Computed values

Sc7As2Te2 (Imm2), neutral Te vacancy (7-fold site), 33-atom cell, from the pure elements
functional: HSE06
remark: doubtful: it includes the strain energy of another functional's geometry
defect formation energy: 3.94 eV

AuInTe₂ (Pbcn), neutral tellurium-on-indium antisite (Te(In)), 32-atom cell, from the pure elements
functional: r2SCAN+rVV10+SOC
remark: doubtful: it includes the strain energy of another functional's geometry
defect formation energy: 2.15 eV

YSc2Zn (P4/mmm), neutral B interstitial, 32-atom cell, from the pure elements
functional: rVV10
remark: doubtful: it includes the strain energy of another functional's geometry
defect formation energy: 0.14 eV

CdSnO₂ (P1), neutral tin-site vacancy (V(Sn)) (site 1 of 3), 24-atom cell, from the pure elements
functional: PBEsol+D3
defect formation energy: 5.90 eV

In3GaP2As2 (Fmm2), neutral Ga interstitial, 32-atom cell, from the pure elements
functional: r2SCAN
defect formation energy: 2.97 eV

MgNi4As2 (P42/mnm), neutral Ni-on-Mg antisite, 28-atom cell, from the pure elements
functional: MACE-MPA-0 (machine-learned potential)
defect formation energy: 0.82 eV

Sr₄Zn₃Ga (Pmm2), neutral gallium-site vacancy (V(Ga)), 32-atom cell, from the pure elements
functional: r2SCAN+SOC
remark: doubtful: it includes the strain energy of another functional's geometry
defect formation energy: 1.40 eV

Ga7AlP8 (Cm), neutral Li interstitial, 32-atom cell, from the pure elements
functional: r2SCAN
defect formation energy: 0.56 eV

Ti₅Pt₃ (P6₃/mcm), neutral titanium-site vacancy (V(Ti)) (8-fold site), 32-atom cell, Ti-rich
functional: PBEsol
defect formation energy: 1.70 eV

YRu₂Ga₂B (P4/mmm), neutral boron-on-gallium antisite (B(Ga)), 24-atom cell, from the pure elements
functional: r2SCAN+D3(BJ)+SOC
defect formation energy: 1.24 eV

In₆NPAs₄ (C2), neutral phosphorus-on-arsenic antisite (P(As)) (site 2 of 4), 36-atom cell, from the pure elements
functional: BEEF-vdW
remark: doubtful: it includes the strain energy of another functional's geometry
defect formation energy: -0.09 eV

RbLi₂YCl₆ (R3̄), neutral chlorine self-interstitial (Clᵢ), 40-atom cell, from the pure elements
functional: r2SCAN
remark: doubtful: it includes the strain energy of another functional's geometry
defect formation energy: 0.76 eV

In3GaSe2S2 (Pm), neutral In-on-Ga antisite (next to 1 In and 3 S), 32-atom cell, from the pure elements
functional: rVV10
defect formation energy: 0.05 eV

Ca₂Nb₃O₈ (C2/m), neutral oxygen-site vacancy (V(O)) (next to 2 Nb), 26-atom cell, from the pure elements
functional: PBEsol
remark: doubtful: a missing or small moment may come from starting with too little spin, or none
defect formation energy: 5.87 eV

Sn₅Ge₉ (Cm), neutral germanium-on-tin antisite (Ge(Sn)) (site 5 of 5), 42-atom cell, Ge-rich
functional: PBEsol
defect formation energy: 0.09 eV

AgAuS (P2₁/m), neutral gold-site vacancy (V(Au)), 36-atom cell, from the pure elements
functional: SevenNet-l3i5+D3(BJ) (machine-learned potential)
defect formation energy: 0.38 eV

TiIrGe (P-62c), neutral Ir vacancy (10-fold site), 36-atom cell, from the pure elements
functional: r2SCAN
defect formation energy: 2.68 eV

NiC₂N₂S₂ (C2/m), neutral nitrogen-site vacancy (V(N)), 42-atom cell, from the pure elements
functional: PET-OMat-S (machine-learned potential)
remark: doubtful: it includes the strain energy of another functional's geometry
defect formation energy: 1.85 eV

lanthanum iron oxide (LaFeO₃) (Imma), neutral iron-on-lanthanum antisite (Fe(La)), 40-atom cell, from the pure elements
functional: PBEsol
remark: doubtful
defect formation energy: 7.85 eV

CrPdAu2 (P4/mmm), neutral Pd-on-Au antisite, 32-atom cell, from the pure elements
functional: SevenNet-l3i5 (machine-learned potential)
defect formation energy: -0.14 eV

Mg₂HgZn₅S₈ (P3m1), neutral zinc-site vacancy (V(Zn)) (site 3 of 5), 64-atom cell, from the pure elements
functional: r2SCAN+D4
remark: doubtful: the cell isn't fully relaxed
defect formation energy: 4.60 eV

Nb₃CrAl₂C₂ (P3m1), neutral carbon-site vacancy (V(C)) (next to 6 Nb), 32-atom cell, from the pure elements
functional: MS1
remark: doubtful: it includes the strain energy of another functional's geometry
defect formation energy: 2.08 eV

CaLaNi₄In₂ (Pmm2), neutral calcium-site vacancy (V(Ca)), 32-atom cell, from the pure elements
functional: r2SCAN
defect formation energy: 2.66 eV

ScSbTe (I4/mmm), neutral antimony-site vacancy (V(Sb)), 30-atom cell, from the pure elements
functional: LDA
remark: doubtful: it includes the strain energy of another functional's geometry
defect formation energy: -0.29 eV

Ga4Te2SeS, neutral Ga vacancy (site 6 of 8) in a sheet, 32-atom cell, from the pure elements
functional: SevenNet-l3i5 (machine-learned potential)
defect formation energy: 1.69 eV

WMoAs2Br2 (P3m1), neutral As vacancy (next to 3 Mo), 24-atom cell, from the pure elements
functional: MACE-MPA-0+D3(BJ) (machine-learned potential)
defect formation energy: 0.96 eV

Sn2Ge4SeTe5 (P1), neutral Te vacancy (site 5 of 5), 24-atom cell, from the pure elements
functional: LDA
defect formation energy: 1.59 eV

BaCu₂Al₃ (P6/mmm), neutral copper-site vacancy (V(Cu)), 36-atom cell, from the pure elements
functional: HSE06
remark: doubtful: it includes the strain energy of another functional's geometry
defect formation energy: 0.94 eV

SnGeSi4 (P-3m1), neutral Si-on-Sn antisite, 36-atom cell, from the pure elements
functional: r2SCAN
defect formation energy: -0.55 eV

HfTiSi4 (Pmma), neutral Si-on-Ti antisite, 48-atom cell, from the pure elements
functional: optB88-vdW
remark: doubtful: it includes the strain energy of another functional's geometry
defect formation energy: 4.57 eV

Hf₄TaSSe₉ (P1), neutral selenium-site vacancy (V(Se)) (site 8 of 9), 30-atom cell, from the pure elements
functional: r2SCAN
remark: doubtful: it includes the strain energy of another functional's geometry
defect formation energy: 2.61 eV

Mg₂Cd₂S₃Se (R3m), neutral sulfur-site vacancy (V(S)) (site 1 of 3), 32-atom cell, from the pure elements
functional: LDA
remark: doubtful: it includes the strain energy of another functional's geometry
defect formation energy: 3.69 eV